r²SCAN+rVV10 gives HfO6Pb2Zr (#123) (on the lattice of Pb2HfTiO6) a conduction-band effective mass of 0.27 m_0. DFT-PBEsol predicts that O6SnSr2Ti (#123) (on the lattice of Ba2TiSnO6) (remark: doubtful) has a conduction-band effective mass of 0.67 m_0. DFT-PBEsol gives AsAuO2 (#166) (remark: doubtful: the gap is so narrow that the bands may be inverted) a conduction-band effective mass of 0.40 m_0. DFT-PBE gives KLiBi2O6 (R32) (on the lattice of KLiNb2O6) a conduction-band effective mass of 0.68 m_0. PW91 predicts that GeO4Si (#4) (-1.5% biaxial strain in the (001) plane) has a conduction-band effective mass of 0.63 m_0. DFT (LDA) gives BaClF (#129) a conduction-band effective mass of 0.51 m_0. DFT-PBEsol predicts that BAl5N5P (P3m1) (+2.4% uniaxial strain along [0001]) has a conduction-band effective mass of 0.64 m_0. PBE+D4 predicts that MgO4Zn3 (#156) (+1.5% biaxial strain in the (0001) plane) has a conduction-band effective mass of 0.20 m_0.